Simulation summary

compound & method & remark & adsorption energy from the isolated gas-phase atom, surface-incorporated or rearranged configuration [eV] \\
\hline
stepped Au(100) surface with a single Ti adatom at a close-packed step & r²SCAN+rVV10 & this method missed its lab check on metal adatoms; probably depends on the cell's size; one such structure, met by chance & -5.496 \\
stepped Al(100) surface with a single Zr adatom at a close-packed step & r²SCAN+rVV10 & this method missed its lab check on metal adatoms; one such structure, met by chance & -6.484 \\
single Nb adatom on θ-TaN(0001) where NH fills every position of the next N & rev-vdW-DF2 & the same calculation in r2SCAN+rVV10 missed its lab check on metal adatoms; an idealized termination; one such structure, met by chance & -7.306 \\